First-principles data

LaN2OTa(010) surface (space group Pbcm, #57), 5.6 Å film
functional: r2SCAN
ionization potential (IP): 4.6 eV

AgCl3Mg (space group P21/m, #11), neutral Ag vacancy, 40-atom cell
functional: PBEsol
remark: doubtful: the moment doesn't fit the electron count, so bands are partly filled on this k-mesh
total magnetization of the cell: 0.778 μB
max. atomic spin moment ms: 0.062 μB

orthorhombic CuGeO3, Pd-on-Ge substitution, 25% Pd
functional: r2SCAN+rVV10
remark: not the ground state; doubtful: the cells may differ in a second way, such as a distortion that only some of them made, so their differences needn't come from the stated change
avg. dopant–NN distance (4 neighbors): 1.987 Å

F2FeO8P2V (space group P-1, #2), neutral F vacancy, 28-atom cell
functional: r2SCAN
total magnetization of the cell: 11 μB
max. atomic spin moment ms: 4.201 μB

NiPt3 (space group P-6m2, #187), neutral Pt vacancy (next to 3 Ni and 9 Pt), 36-atom cell
functional: r2SCAN
remark: doubtful: the cells may be in different spin or electronic states, so their differences needn't come from the stated change
density of states within about 0.4 eV of the Fermi energy: 0.979 states/eV per atom
spin polarization near the Fermi level: -25.38 %
total magnetization of the cell: 16 μB
max. atomic spin moment ms: 1.203 μB

Al2Cu, film, in (010) orientation,, about 8 Å thick ({110} on the underlying cubic axes), with Ru for the outermost Cu
functional: HSE06
remark: doubtful
density of states within about 0.2 eV of the Fermi energy: 0.273 states/eV per atom

B6CaCr2 (space group Immm, #71), neutral B vacancy (site 2 of 2), 27-atom cell
functional: r2SCAN+rVV10
density of states within about 0.4 eV of the Fermi energy: 0.349 states/eV per atom
spin polarization near the Fermi level: 9.44 %
total magnetization of the cell: 4.808 μB
max. atomic spin moment ms: 1.951 μB

Bi2Br2MgMnS4(010) surface (space group C2/m, #12), 7.8 Å film
functional: r2SCAN+rVV10
remark: not the ground state
magnetic moment: 0.5 μ_B/atom

BeHg2Te3 (space group P3m1), Ag substituting for Hg (site 2 of 4), 25% Ag
functional: r2SCAN+D3(BJ)-ATM
calculated energy separation between the highest filled and lowest empty states: 0.000 eV

Al4Co (space group I4/mmm, #139), Ga-on-Al substitution (12-fold site), 1 in 36
functional: PBEsol
substitution energy E_sub: 0.0 eV

Fe7Ir (space group I4/mmm), (100) surface, 4.0 Å film
functional: r2SCAN+rVV10
density of states within about 0.2 eV of the Fermi energy: 1.014 states/eV per atom
spin polarization near the Fermi level: -66.81 %
max. atomic spin moment ms: 3.098 μB

Bi2O2S(001) surface (space group Pnnm, #58), 9.5 Å film
functional: HISS
ionization potential (IP): 5.4 eV

Pt2S2Se4Ta (space group Cm, #8), two-dimensional (2D) nanosheet, 2 layers
functional: v2-sregTM
density of states within about 0.2 eV of the Fermi energy: 0.446 states/eV per atom

Au3InSb2(100) surface (space group I4/mmm, #139), 7.9 Å film
functional: r2SCAN
surface formation energy: 0.7 J/m2

Hf3S9TeZr2 (space group Cm, #8), two-dimensional (2D) nanosheet, 1 layer
functional: HSE06+D3
ionization potential (IP): 5.7 eV

tetragonal BaO2(100) surface, 9.4 Å film
functional: PET-OMat-S (machine-learned potential)
surface formation energy: 0.9 J/m2